Crystal & Symmetry & Theory & Remark & Energy of formation [eV/atom] \\
\hline
GaB4As4Sb & I-4 & HSE06 hybrid DFT & - & 0.0 \\
Zr3S & Cmcm & r2SCAN+SOC & doubtful: it includes the strain energy of another functional's geometry & -0.9 \\
Ga2Nb3C & P4_132 & HSE06 hybrid DFT & doubtful: it includes the strain energy of another functional's geometry & -0.6 \\
WTi2Si2 & P4/mbm & PET-MAD-S 1.6 (machine-learned potential) & - & -0.7 \\
Al8IrTiHf & I4/mmm & PET-OMat-S (machine-learned potential) & - & -0.5 \\
Al16Ir7Ti6 & Fm-3m & r2SCAN meta-GGA & - & -0.8 \\
Rh2Sn & Pnma & HSE06 hybrid DFT & doubtful: it includes the strain energy of another functional's geometry & -0.5 \\
Cs2N3Cl & P4/mbm & DFT (PBEsol) & - & -0.8 \\
GaSc2Y3Se6 & Cm & r2SCAN meta-GGA & - & -1.7 \\
PtTe5 & P2/m & DFT (PBEsol) & - & -0.2 \\
Cd3HgS2Se2 & R3m & N12 & doubtful: it includes the strain energy of another functional's geometry & -0.4 \\
Sn4Ge4SeS3Te4 & Cm & r2SCAN+rVV10 & - & -0.2 \\
Ag2SrSbAs & P4/nmm & HSE06 hybrid DFT & doubtful: it includes the strain energy of another functional's geometry & -0.5 \\
Ag3Na9Sb4O16 & P2 & r2SCAN meta-GGA & - & -1.6 \\
Pt2Eu & Fd-3m & MACE-MPA-0 (machine-learned potential) & - & -1.0 \\
LiYF4 & I41/a & SevenNet-l3i5+D3(BJ) (machine-learned potential) & - & -3.8 \\